Simulation summary

With B3LYP-D4/C-PCM with 12 explicit outer waters, we obtain for the aqueous [Co(C2H8N2)2(H2O)2]²⁺ ion (octahedral, quartet, ligand bound by 4 amine N; ligand, in any protonation state: ethylenediamine) an average Co–N(amino) bond distance of 2.171 Å, an average Co–OH₂ bond length of 2.189 Å, a number of solute–outer water hydrogen bonds with the solute as donor of 6 and a number of H-bonds accepted from outer-shell waters of 2.